First-principles data

[r²SCAN] trigonal SrMnRhO6 (#149): Mn magnetic moment = 2.33 Bohr magnetons, Rh magnetic moment = -1.10 Bohr magnetons, O magnetic moment = -0.19 Bohr magnetons
[r2SCAN+U] CsMgCrF6 (P312): Cr magnetic moment = 2.42 Bohr magnetons
[r2SCAN+U] Fe3OF5 (C2/m): O magnetic moment = 0.28 Bohr magnetons
[r²SCAN] CrRh12Pt3 (P4/mmm): Cr magnetic moment = 2.57 Bohr magnetons
[r²SCAN] cubic MnInCr4S8 (#216): Mn magnetic moment = -4.08 Bohr magnetons, Cr magnetic moment = 2.86 Bohr magnetons
[r²SCAN] orthorhombic Ta6Fe5Rh (#71): Rh magnetic moment = 0.24 Bohr magnetons
[r²SCAN] ScMg4Zr2 (I4/mmm): Sc magnetic moment = 0.28 Bohr magnetons, Zr magnetic moment = 0.07 Bohr magnetons
[r²SCAN] tetragonal CoPtGa2 (#123): Co magnetic moment = 1.10 Bohr magnetons, Pt magnetic moment = 0.06 Bohr magnetons
[r²SCAN] tetragonal Rb2WMoN4 (#82): W magnetic moment = 0.06 Bohr magnetons, Mo magnetic moment = 0.16 Bohr magnetons
[r²SCAN] FeCo3Ge (Cmcm): Fe magnetic moment = 3.02 Bohr magnetons
[r²SCAN] orthorhombic TaMnNiPt (#47): Ta magnetic moment = -0.58 Bohr magnetons, Mn magnetic moment = 2.81 Bohr magnetons
[r²SCAN] cubic VRuRhGa (#216): V magnetic moment = 0.99 Bohr magnetons, Ru magnetic moment = -0.14 Bohr magnetons, Rh magnetic moment = 0.08 Bohr magnetons